the RPA on formation and cohesion (on r2SCAN's orbitals) run on Zr3Sc5N8 [No. 166] finished: cohesive energy by the RPA = 6.75 eV per atom